DFT results

MACE-MPA-0 (machine-learned potential) predicts that the (10-10) surface plane of trigonal NiPd (P-3m1) (4.6 Å slab) has a surface energy of 1.39 J/m².

SevenNet-l3i5 (machine-learned potential) gives orthorhombic La2S3Sc (Immm) a volume of 22.7 Å³ per atom.

rev-vdW-DF2 gives the (10-10) surface plane of hcp Tc (P63/mmc) (9.4 Å slab) (remark: doubtful: it includes the strain energy of another functional's geometry) a surface energy of 2.88 J/m².

DFT-PBE gives cubic C3NNb4 (Pm-3m) a density of states within about 0.4 eV of the Fermi level of 0.406 states/eV per atom.

PET-OMat-S+D3(BJ) (machine-learned potential) gives substitutional aluminum on the cadmium site in wurtzite CdTe (1-in-18 replacement) a substitution energy of 0.31 eV.

DFT-PBEsol predicts that tetragonal NbRu2Ti (P4/mmm) has a volume of 14.7 Å³ per atom.

DFT-PBEsol gives the (11-20) surface plane of NiAs-type PtSn (6.2 Å slab) a density of states within about 0.2 eV of the Fermi level of 0.416 states/eV per atom.

AM05 gives neutral antisite palladium on the aluminum sublattice in B2 AlPd (Pm-3m) (calculated in a cell of 32 atoms) a density of states within about 0.4 eV of the Fermi level of 0.322 states/eV per atom.